{"compound": "cyclo[CCCH2CH2CHCHCH2CH]_ads → cyclo[CCCH2CH2CCHCH2CH]_ads + H_ads at the ruthenium (0001) surface", "method": "RPBE//rev-vdW-DF2", "activation barrier from the adsorbed reactant [eV]": 0.37}
{"compound": "*CH3O → *CH3 + *O over Rh(111)", "method": "r2SCAN+rVV10//rev-vdW-DF2", "remark": "the same calculation in rev-vdW-DF2 missed its lab check; the slab's lower magnetic state isn't used", "activation barrier from the adsorbed reactant [eV]": 1.42}
{"compound": "reaction MoH2(Cp)* → MoH(Cp)* + H* on Mo(111)", "method": "RPBE//rev-vdW-DF2", "activation barrier from the adsorbed reactant [eV]": 0.14}
{"compound": "SiH3SiH2SiH2* → SiH2SiH2* + SiH3* on Si-terminated PtSi(011) (lattice parameters b < a < c)", "method": "r2SCAN+rVV10//rev-vdW-DF2", "remark": "the same calculation in rev-vdW-DF2 missed its lab check", "activation barrier from the adsorbed reactant [eV]": 0.47}
{"compound": "the reaction Si2Cl6* → SiCl2SiCl3* + Cl* on Si-terminated tetragonal MoSi2(112)", "method": "optB88-vdW//rev-vdW-DF2", "remark": "the same calculation in rev-vdW-DF2 missed its lab check; the saddle is mainly another motion than the bond's breaking", "activation barrier from the adsorbed reactant [eV]": 0.30, "energy of the transition state relative to the gas-phase reactant [eV]": -0.43}
{"compound": "*HCHO → *CH2 + *O over Ir(211)", "method": "optB88-vdW//rev-vdW-DF2", "remark": "the same calculation in rev-vdW-DF2 missed its lab check", "activation barrier from the adsorbed reactant [eV]": 0.94, "energy of the transition state relative to the gas-phase reactant [eV]": -0.82}